Q: What does GGA-PBEsol give for P_{Sb} in hexagonal Zr5Sb3Se in P63/mcm (1/12 substitution)?
A: The electronic density of states near the Fermi level (within about 0.4 eV) is 0.579 states/eV per atom.

Q: What does mBEEF give for the (110) surface of NiSnSb in Pmn21 (8.7 Å film)?
A: The work function is 4.61 eV.

Q: What does HSE give for tetragonal ordered CdSi0.5Ge0.5P2 in I-4?
A: The ρ is 4.275 g/cm³, the average nearest-neighbour interatomic distance is 2.341 angstrom, the lattice parameter along the a axis is 5.725 angstrom, the lattice constant c is 10.65 angstrom, the avg. distance from Si to its 4 NNs is 2.252 angstrom and the avg. distance from Ge to its 4 NNs is 2.332 angstrom.

Q: What does r²SCAN+D3(BJ)-ATM+SOC give for the (100) tetragonal PtB surface in I4/mmm (film thickness 5.7 Å)?
A: The surface energy per unit area is 2.30 J m⁻².

Task: estimate the vdW-DF2 result for CsCuCdSe2 in Cmme.
Answer: ΔEf -0.78 eV atom⁻¹

Task: estimate the MVS result for the (10-11) rhombohedral Hf2C surface in R-3m (film thickness 11.1 Å).
Answer: work function 3.15 eV

Task: estimate the SOGGA11 result for Ni_{Pt} (4-fold site) in tetragonal Sr2RuPt3Ge4 in P-4m2 (1/9 substitution).
Answer: substitution energy 0.78 eV

Task: estimate the MS-PBEl result for a neutral Au vacancy (site 2 of 2) in PdAu6Sn in P-6m2 (24-atom cell, from the pure elements) (remark: doubtful: it includes the strain energy of another functional's geometry).
Answer: ΔEf 0.53 eV